1. Co1 Pd2 Pt1 Si5 (P3m1), uniaxial [0001] strain of +3%, laterally clamped: r²SCAN mean nearest-neighbour distance 2.363 Å, minimum distance from Co to its nearest neighbors 2.178 Å, maximum first-shell bond length around cobalt 2.688 Å
2. Al1 Pt1 Rh1 Ru1 (F-43m), lattice parameters set to RuPtNiAl values: GGA-PBEsol mean nearest-neighbour distance 2.587 Å, Rh-site bond length averaged over the 8 nearest neighbours 2.587 Å